Q: What does r2SCAN meta-GGA give for tetragonal Ir₂SiO₆ (P4̄2₁m)?
A: The average volume per atom is 9.7 Å³ per atom.